| Crystal | Space group | System | Theory | Remark | Substitution energy [eV] |
|---|---|---|---|---|---|
| MgCd3Hg2S6 | Cm | Ga substituting for Hg (site 1 of 2), 1 in 6 | HSE06 | doubtful: it includes the strain energy of another functional's geometry | -0.32 |
| NbNi2Al5 | C2/m | Fe substituting for Ni, 1 in 8 | HSE06 | doubtful | 1.72 |